DFT results

## Ru(0001), with a quarter layer of O in hcp hollows (2×2), surface Ru atom (bonded to 9 Ru, and to Cl of the adsorbate; 1.2 Å below the adsorbate-free surface's top heavy atom; one of 5 alike) beside reacted TiCl4 (split into Cl3Ti (on O and Ru) and Cl (on Ru)), coverage 0.99 per nm²
RPBE ΔSCF on r²SCAN+rVV10 geometries results
remark: its lab check passed, but had no case like this; other products may be lower
Ru 3d5/2 BE (vs. E_F, one-point calibration to experiment): 279.75 eV
Ru 3d5/2 BE shift from the substrate signal: -0.25 eV